With r²SCAN+rVV10//rev-vdW-DF2, we obtain for HI adsorbed on Ir(111) precovered with 3.1 acac per nm² (1.61 nm² cell, acac: acetylacetonate) (remark: the same calculation in rev-vdW-DF2 missed its lab check on clean surfaces; the layer has a lower arrangement that the search missed; the search may have missed a lower arrangement of the layer) an adsorbate binding energy (negative = attractive) of -0.29 eV.
Calculations on OH on the clean WC(0001) surface, W-terminated (undissociated, 1.14 molecules/nm²) with RPBE (remark: the same calculation in r2SCAN+rVV10 missed its lab check; at best metastable, as a reacted form is lower in r2SCAN+rVV10) yield an electronic adsorption energy ΔE_ads, exothermic negative of -4.09 eV.
With RPBE//rev-vdW-DF2, we obtain for NO adsorbed on Mo(110) precovered with 3.6 PF3 per nm² (1.12 nm² cell) (remark: the same calculation in rev-vdW-DF2 missed its lab check on clean surfaces) an adsorbate binding energy (negative = attractive) of -3.09 eV and a change in E_ads with respect to the pristine surface (positive = less strongly bound) of -0.12 eV.
With rev-vdW-DF2, we obtain for H2 on Al-terminated Al3Ti(110) with 17.1 preadsorbed Al atoms per nm² (A = 1.4 nm²) (remark: this method missed its lab check on clean surfaces) an adsorbate binding energy (negative = attractive) of -0.04 eV and a change in E_ads with respect to the pristine surface (positive = less strongly bound) of 0.01 eV.
With optB88-vdW//rev-vdW-DF2, we obtain for SiH3CH3 adsorbed on Si-terminated tetragonal WSi2(112) precovered with 14.5 Si per nm² (1.24 nm² cell) (remark: the same calculation in rev-vdW-DF2 missed its lab check on clean surfaces; the surface itself rearranges; the layer rearranges into a lower form than its reference; an adsorbed state may be short-lived; the search may have missed a lower arrangement of the layer) an adsorbate binding energy (negative = attractive) of -0.64 eV and a change in E_ads with respect to the pristine surface (positive = less strongly bound) of -0.26 eV.
Calculations on bare m-HfO2(-111) with adsorbed NH (undissociated, 0.76 molecules/nm²) with HSE06-D3//r²SCAN+rVV10 (remark: not checked against measurements) yield an electronic adsorption energy ΔE_ads, exothermic negative of -2.41 eV.
With rev-vdW-DF2//r²SCAN+rVV10, we obtain for SiHCl3 adsorbed on bare bixbyite In2O3(111) (coverage 0.56 per nm², intact) (remark: not checked against measurements; at best metastable, as a reacted form is lower in r2SCAN+rVV10) an electronic adsorption energy ΔE_ads, exothermic negative of -1.07 eV.
Calculations on CO2 adsorbed on bare GaN(10-10) (coverage 1.01 per nm², intact) with rev-vdW-DF2//r²SCAN+rVV10 (remark: not checked against measurements) yield an electronic adsorption energy ΔE_ads, exothermic negative of -1.59 eV.
Calculations on W(CO)6 adsorbed on amorphous Al2O3 with 7.2 F per nm² (coverage 0.90 per nm², intact) with rev-vdW-DF2//r²SCAN+rVV10 (remark: not checked against measurements; one small patch, and a learned potential made the glass; the surface is metastable, as it has a lower form) yield an electronic adsorption energy ΔE_ads, exothermic negative of -0.76 eV.
Calculations on TiBr4 adsorbed on Al-terminated γ-TiAl(110) precovered with 7.3 Br per nm² (A = 1.37 nm²) with rev-vdW-DF2 (remark: this method missed its lab check on clean surfaces; the surface itself rearranges; an adsorbed state may be short-lived; the layer has a lower arrangement that the search missed; may include a further rebuilding of the surface) yield an adsorbate binding energy (negative = attractive) of -0.57 eV.
Calculations on an adsorbed Cl atom on the mixed Co–Si termination of CoSi(100) in the presence of preadsorbed H (15.4 atoms nm⁻²) (A = 1.17 nm²) with RPBE//rev-vdW-DF2 (remark: the same calculation in rev-vdW-DF2 missed its lab check on clean surfaces) yield an adsorbate binding energy (negative = attractive) of -2.40 eV and a change in E_ads with respect to the pristine surface (positive = less strongly bound) of 0.61 eV.
Calculations on Ru(Me-amd)2(CO)2 adsorbed on Ru(10-15) precovered with 10.6 B per nm² (1.69 nm² cell, Me-amd: N,N'-dimethylacetamidinate) with RPBE//rev-vdW-DF2 (remark: the same calculation in rev-vdW-DF2 missed its lab check on clean surfaces; the surface itself rearranges; a bond is so stretched that an adsorbate may be little more than its pieces; the search may have missed a lower arrangement of the layer) yield an adsorbate binding energy (negative = attractive) of -0.77 eV.
With RPBE//rev-vdW-DF2, we obtain for CH3 adsorbed on the Al/Co-terminated (110) surface of CoAl precovered with Al at 14.3 nm⁻² (A = 0.91 nm²) (remark: the same calculation in rev-vdW-DF2 missed its lab check on clean surfaces) an adsorbate binding energy (negative = attractive) of -2.54 eV and a change in E_ads with respect to the pristine surface (positive = less strongly bound) of -0.85 eV.
With rev-vdW-DF2, we obtain for Ru(EtCp)2 adsorbed on Al-terminated RuAl(100) precovered with 22.3 Ru per nm² (A = 1.61 nm²) (remark: this method missed its lab check on clean surfaces; an adsorbate's ring lies on the surface, and has nearly left its metal; it may split as it lands; the search may have missed a lower arrangement of the layer) an adsorbate binding energy (negative = attractive) of -5.35 eV.
Calculations on SiHCl3 adsorbed on silicon-terminated CoSi2(111) with a precoverage of 3.4 ethylcyclopentadienyl per nm² (A = 1.49 nm²) with rev-vdW-DF2 (remark: this method missed its lab check on clean surfaces; the layer has a lower arrangement that the search missed) yield an adsorbate binding energy (negative = attractive) of -0.42 eV.
With RPBE-D3//r²SCAN+rVV10, we obtain for SiH3(NiPr2) adsorbed on hydroxylated β-Ga2O3(010), with 5.8 terminal OH and 5.8 bridging OH per nm² (coverage 0.73 per nm², intact) (remark: not checked against measurements) an electronic adsorption energy ΔE_ads, exothermic negative of -0.78 eV.
With optB88-vdW//rev-vdW-DF2, we obtain for Cu(hfac)(vtms) adsorbed on Al-terminated θ-CuAl2(001) precovered with 5.5 C2H5 per nm² (1.83 nm² cell, hfac: hexafluoroacetylacetonate, vtms: vinyltrimethylsilane, SiC5H12) (remark: the same calculation in rev-vdW-DF2 missed its lab check on clean surfaces; the surface itself rearranges; it may split as it lands) an adsorbate binding energy (negative = attractive) of -1.22 eV.
Calculations on O3* on Rh(100) with rev-vdW-DF2 (remark: this method missed its lab check; a stray imaginary mode, so a lower structure may lie near; some starts fell apart, so it may be short-lived) yield an adsorbate binding energy (negative = attractive) of -3.11 eV and a formation energy relative to H2O(g) and H2(g) of 5.48 eV.
Calculations on SiH3Cl adsorbed on the silicon-terminated (112) face of tetragonal MoSi2 already covered with 16.9 fluorine atoms per square nanometer (A = 1.24 nm²) with rev-vdW-DF2 (remark: this method missed its lab check on clean surfaces; the surface itself rearranges; the layer has a lower arrangement that the search missed; may include a further rebuilding of the surface) yield an adsorbate binding energy (negative = attractive) of -0.32 eV and a change in E_ads with respect to the pristine surface (positive = less strongly bound) of 0.02 eV.
Calculations on Cl* on Al-terminated Al3Ta(110) with C preadsorbed at a coverage of 9.3 nm⁻² (A = 1.4 nm²) with r²SCAN+rVV10//rev-vdW-DF2 (remark: the same calculation in rev-vdW-DF2 missed its lab check on clean surfaces; the surface itself rearranges; the layer rearranges into a lower form than its reference; the layer has a lower arrangement that the search missed; the search may have missed a lower arrangement of the layer; may include a further rebuilding of the surface) yield an adsorbate binding energy (negative = attractive) of -4.86 eV.
Calculations on Al(Me-amd)(C2H5)2 adsorbed on Al-terminated Ni2Al3(10-11) (Me-amd: N,N'-dimethylacetamidinate) with RPBE//rev-vdW-DF2 (remark: the same calculation in rev-vdW-DF2 missed its lab check) yield an adsorbate binding energy (negative = attractive) of -0.40 eV and a formation energy w.r.t. Al(s) + CH4(g) + NH3(g) + H2(g) of 7.16 eV.
Calculations on SiMe3(NHSiMe3) adsorbed on bare Pd(111) (coverage 0.95 per nm², intact) with r²SCAN+rVV10 (remark: this method missed its lab check) yield an electronic adsorption energy ΔE_ads, exothermic negative of -1.26 eV.
Calculations on W(NtBu)2(NMe2)2 adsorbed on bare MgO(100) (undissociated, 0.57 molecules/nm²) with r²SCAN+rVV10 (remark: not checked against measurements) yield an electronic adsorption energy ΔE_ads, exothermic negative of -1.78 eV.
With RPBE//rev-vdW-DF2, we obtain for CH4 adsorbed on the ZrAl3(110) surface, D0₂₃ structure, Al-terminated (remark: the same calculation in rev-vdW-DF2 missed its lab check) an adsorbate binding energy (negative = attractive) of 0.04 eV.